First-principles data

According to RPBE//r2SCAN+rVV10, the removal of one surface atom as GeF2(g) on Ge(100)-(2×1), with one H on each dimer atom, after adsorbing 1.6 HF per nm² (1.28 nm² cell) (remark: not checked against measurements; a rebuilt layer, which a real surface needn't reach; an upper bound) has a removal energy (at the easiest site found, with any ligands taken from the surface) of 1.18 eV.

According to rev-vdW-DF2//r2SCAN+rVV10, the removal of one surface atom as SiF4(g) on F-covered Si(100) at 13.5 F atoms/nm², starting from the clean p(2×2) buckled-dimer surface (1.18 nm² supercell) (remark: not checked against measurements; a rebuilt layer, which a real surface needn't reach; an upper bound) has a removal energy (at the easiest site found, with any ligands taken from the surface) of 1.28 eV.

According to HSE06//r2SCAN+rVV10, the removal of one surface atom as SiF4(g) on α-quartz SiO2(10-10) with 7.6 vicinal silanols per nm², after adsorbing 6.1 HF per nm² (1.31 nm² cell) (remark: not checked against measurements; an upper bound) has a removal energy (at the easiest site found, with any ligands taken from the surface) of 2.07 eV.

According to HSE06//r2SCAN+rVV10, the removal of one surface atom as CCl4(g) on 4H-SiC(000-1), with one H on each top C atom, after replacing 12.2 H per nm² by Cl (0.98 nm² cell) (remark: not checked against measurements; a rebuilt layer, which a real surface needn't reach; an upper bound; on the hexagonally stacked one of this polytype's two terraces) has a removal energy (at the easiest site found, with any ligands taken from the surface) of 9.26 eV.

According to r2SCAN+rVV10, the removal of one surface atom as ZrF(g) on F-covered ZrN(100) at a coverage of 4.8 F atoms/nm², starting from the clean surface (0.84 nm² supercell) (remark: not checked against measurements; an upper bound) has a removal energy (at the easiest site found, with any ligands taken from the surface) of 8.19 eV.

According to RPBE//r2SCAN+rVV10, the removal of one surface atom as IrI3(g) on I-covered Ir(100) at a coverage of 6.8 I atoms/nm², starting from the clean surface (1.18 nm² supercell) (remark: not checked against measurements; an upper bound) has a removal energy (at the easiest site found, with any ligands taken from the surface) of 4.25 eV.

According to rev-vdW-DF2//r2SCAN+rVV10, the removal of one surface atom as Pd(g) on O-covered Pd(111) at a coverage of 15.3 O atoms/nm², starting from the clean surface (0.79 nm² supercell) (remark: not checked against measurements; a rebuilt layer, which a real surface needn't reach; an upper bound; its electronic state is in doubt; r2SCAN+rVV10's magnetism here may be an artefact) has a removal energy (at the easiest site found, with any ligands taken from the surface) of 4.26 eV.

According to RPBE//r2SCAN+rVV10, the removal of one surface atom as TiF4(g) on tetragonal SrTiO3(001) (TiO2 termination), clean at the outset, carrying 14.9 adsorbed HF per nm² (1.21 nm² supercell) (remark: not checked against measurements; a rebuilt layer, which a real surface needn't reach; an upper bound) has a removal energy (at the easiest site found, with any ligands taken from the surface) of 1.94 eV.

According to RPBE//r2SCAN+rVV10, the removal of one surface atom as H2O(g) on α-MoO3(010) following HCl adsorption on the bare surface to θ = 7.0 nm⁻² (1.29 nm² supercell) (remark: not checked against measurements; a rebuilt layer, which a real surface needn't reach; an upper bound; the slab may be too thin) has a removal energy (at the easiest site found, with any ligands taken from the surface) of 0.38 eV.

At the HSE06//r2SCAN+rVV10 level, the removal of one surface atom as In(g) on O-covered InP(110) at a coverage of 12.2 O atoms/nm², starting from the clean surface (1.47 nm² supercell) (remark: not checked against measurements; a rebuilt layer, which a real surface needn't reach; an upper bound) shows a removal energy (at the easiest site found, with any ligands taken from the surface) of 4.23 eV.

According to r2SCAN+rVV10, the removal of one surface atom as AsO(g) on O-covered GaAs(110) at a coverage of 8.9 O atoms/nm², starting from the clean surface (1.35 nm² supercell) (remark: not checked against measurements; a rebuilt layer, which a real surface needn't reach; an upper bound) has a removal energy (at the easiest site found, with any ligands taken from the surface) of 4.55 eV.

According to RPBE//r2SCAN+rVV10, the removal of one surface atom as Nb(g) on O-covered Nb(110) at a coverage of 3.3 O atoms/nm², starting from the clean surface (0.92 nm² supercell) (remark: not checked against measurements; an upper bound) has a removal energy (at the easiest site found, with any ligands taken from the surface) of 7.59 eV.

According to RPBE//r2SCAN+rVV10, the removal of one surface atom as Rh(g) on initially bare Rh(100), after adsorbing 0.9 N per nm² (1.15 nm² cell) (remark: not checked against measurements; an upper bound) has a removal energy (at the easiest site found, with any ligands taken from the surface) of 5.33 eV.

At the HSE06//r2SCAN+rVV10 level, the removal of one surface atom as H2S(g) on single-layer MoS2 with 1.4 adsorbed H atoms per nm² (1.40 nm² supercell) (remark: not checked against measurements; an upper bound) shows a removal energy (at the easiest site found, with any ligands taken from the surface) of -0.02 eV.

At the RPBE//r2SCAN+rVV10 level, the removal of one surface atom as TaO2(g) on O-covered cubic TaN(100) at a coverage of 7.8 O atoms/nm², starting from the clean surface (0.77 nm² supercell) (remark: not checked against measurements; a rebuilt layer, which a real surface needn't reach; an upper bound; r2SCAN+rVV10's magnetism here may be an artefact; the starting surface has a lower form) shows a removal energy (at the easiest site found, with any ligands taken from the surface) of 6.42 eV.

According to RPBE//r2SCAN+rVV10, the removal of one surface atom as AlF3(g) on rearranged form of fluorinated α-Al2O3(1-102), with terminal F and bridging F, after adsorbing 4.9 HF per nm² (1.22 nm² supercell) (remark: not checked against measurements; a rebuilt layer, which a real surface needn't reach; an upper bound) has a removal energy (at the easiest site found, with any ligands taken from the surface) of 1.70 eV.